single Fe atom on freestanding 1H-WS2 monolayer with an S divacancy formed by removing the top and bottom S atoms of one column by rev-vdW-DF2 on r²SCAN+rVV10 geometries (remark: the same calculation in r2SCAN+rVV10 missed its lab check) => adsorption energy at the most stable site, relative to the isolated atom (positive = bound) 3.52 eV, ΔE_TS for atom permeation, referenced to the gas-phase atom -0.76 eV, energy of the lowest-energy site referenced to the adatom on the pristine sheet -1.57 eV, energy at the through-sheet saddle point with respect to an adatom on the defect-free sheet 1.19 eV
one Cr atom on free-standing monolayer h-BN with a four-atom hole (one B and its three neighbours) by HSE06+rVV10 on r²SCAN+rVV10 geometries (remark: the same calculation in r2SCAN+rVV10 missed its lab check) => adsorption energy at the most stable site, relative to the isolated atom (positive = bound) 1.33 eV, energy of the lowest-energy site referenced to the adatom on the pristine sheet -1.14 eV
free-standing defect-free h-BN monolayer with one Mo adatom, at 2% biaxial tensile strain by rev-vdW-DF2 on r²SCAN+rVV10 geometries (remark: the same calculation in r2SCAN+rVV10 missed its lab check) => adsorption energy at the most stable site, relative to the isolated atom (positive = bound) 0.27 eV, ΔE_TS for atom permeation, referenced to the gas-phase atom 4.26 eV
one Nb atom on free-standing monolayer 1T-PtSe2 with one Se vacancy in the upper face by rev-vdW-DF2 on r²SCAN+rVV10 geometries (remark: the same calculation in r2SCAN+rVV10 missed its lab check; a lower state that displaces an atom of the sheet isn't counted) => adsorption energy at the most stable site, relative to the isolated atom (positive = bound) 6.49 eV
single Cu atom on freestanding 1T-SnS2 monolayer with two S vacancies at nearest sites on opposite faces by r²SCAN+rVV10 (remark: this method missed its lab check) => adsorption energy at the most stable site, relative to the isolated atom (positive = bound) 3.42 eV, ΔE_TS for atom permeation, referenced to the gas-phase atom -2.43 eV, energy of the Cu atom at its global minimum site, bulk Cu as reference 0.72 eV, energy change on moving one Cu atom from the bulk to the transition state for crossing the sheet 1.70 eV, energy of the lowest-energy site referenced to the adatom on the pristine sheet -0.25 eV, energy at the through-sheet saddle point with respect to an adatom on the defect-free sheet 0.73 eV
one Al atom on free-standing graphene with a Stone-Wales defect by r²SCAN+rVV10 (remark: this method missed its lab check) => adsorption energy at the most stable site, relative to the isolated atom (positive = bound) 1.71 eV, ΔE_TS for atom permeation, referenced to the gas-phase atom 2.41 eV, energy of the Al atom at its global minimum site, bulk Al as reference 2.03 eV, energy change on moving one Al atom from the bulk to the transition state for crossing the sheet 6.15 eV, energy of the lowest-energy site referenced to the adatom on the pristine sheet -0.64 eV, energy at the through-sheet saddle point with respect to an adatom on the defect-free sheet 3.49 eV
single Ti adatom on suspended graphene containing a triple vacancy by RPBE on r²SCAN+rVV10 geometries (remark: the same calculation in r2SCAN+rVV10 missed its lab check) => adsorption energy at the most stable site, relative to the isolated atom (positive = bound) 7.34 eV, energy of the lowest-energy site referenced to the adatom on the pristine sheet -6.21 eV
free-standing defect-free h-BN monolayer with one Ir adatom, at 2% biaxial tensile strain by RPBE on r²SCAN+rVV10 geometries (remark: the same calculation in r2SCAN+rVV10 missed its lab check) => adsorption energy at the most stable site, relative to the isolated atom (positive = bound) 0.36 eV, ΔE_TS for atom permeation, referenced to the gas-phase atom 3.73 eV